C14 Co2Ta(10-10) surface, 12.4 Å film by PET-OMat-S (machine-learned potential) => surface energy 2.63 J/m²
Bi3SbSeTe5 in P1, triclinic, neutral point defect Se(Te) (site 2 of 5), 30-atom cell, from the pure elements by PBE+D3(BJ) => formation energy -0.24 eV